r2SCAN+rVV10 run on amorphous AlOF (a-AlOF), ligand transfer F* + AlCl(CH3)2 → CH3* + AlFCl(CH3), which hands CH3 to a top Al atom (originally bonded to 4 F and 2 O), lateral cell area of 1.39 nm² (remark: one site of one small amorphous model; the starting site has a lower form) finished: length of the new C-Al bond in the product = 1.93 Å
r2SCAN+rVV10 run on amorphous AlF3, ligand transfer F* + AlCl(CH3)2 → CH3* + AlFCl(CH3), which hands CH3 to a top Al atom (originally bonded to 5 F), 1.39 nm² cell (remark: one site of one small amorphous model) finished: length of the new C-Al bond in the product = 1.92 Å